Simulation summary

| Formula | Case | Method | Magnetic-ion contribution to the states at the poorer edge of the DMFT gap (0 if there is no gap or a wide band sets it) [%] |
|---|---|---|---|
| NiAs-type iron monoantimonide | double counting: fixed, kelvin: 600 | r2SCAN+DMFT at 600 K with a fixed double counting | 0.00 |